When Al3BAs3Sb (P3m1) is calculated with hybrid DFT (HSE06), the shear modulus (Hill average) is 40.95 GPa, the Young's modulus (Hill average) is 103.8 GPa, the elastic constant C11 is 122.6 GPa, the elastic constant C12 is 49.53 GPa, the elastic constant C13 is 37.09 GPa and the elastic constant C33 is 184.8 GPa.